Simulation summary

gaseous RuO⁻, anion of: ruthenium monoxide by ωB97M-V//ωB97X-D3(BJ) → ground-state 2S + 1 value 4
gaseous Al(NEtMe)2⁺, cation of: bis(ethylmethylamido)aluminium by ωB97M-V//ωB97X-D3(BJ) → ground-state 2S + 1 value 1
gaseous AlH2(NMe3)⁻, anion of: dihydrido(trimethylamine)aluminium by ωB97M-V//ωB97X-D3(BJ) → ground-state 2S + 1 value 1
gaseous ZrCp2Cl⁺, cation of: chlorobis(cyclopentadienyl)zirconium by ωB97M-V//ωB97X-D3(BJ) → ground-state 2S + 1 value 1
gaseous Ru(PH3)⁻, anion of: (phosphine)ruthenium by ωB97M-V//ωB97X-D3(BJ) (remark: a ground state's spin is unsure; spin-contaminated) → ground-state 2S + 1 value 2
gaseous ZrCl2(OH)⁻, anion of: dichloro(hydroxo)zirconium by ωB97M-V//ωB97X-D3(BJ) → ground-state 2S + 1 value 1
gaseous NiHCl, name: chlorohydridonickel by ωB97M-V//ωB97X-D3(BJ) → ground-state 2S + 1 value 3
gaseous Ru(CO)(N2), name: carbonyl(dinitrogen)ruthenium by ωB97M-V//ωB97X-D3(BJ) → ground-state 2S + 1 value 3
gaseous Ga(NEtMe)2⁻, anion of: bis(ethylmethylamido)gallium by ωB97M-V//ωB97X-D3(BJ) → ground-state 2S + 1 value 1
gaseous SiCpF2⁺, rearranged, cation of: (cyclopentadienyl)difluorosilicon by ωB97M-V//ωB97X-D3(BJ) → ground-state 2S + 1 value 1
gaseous ZrF2(NMe2)⁻, anion of: (dimethylamido)difluorozirconium by ωB97M-V//ωB97X-D3(BJ) → ground-state 2S + 1 value 1
gaseous TeO2, name: tellurium dioxide by ωB97M-V//ωB97X-D3(BJ) → ground-state 2S + 1 value 1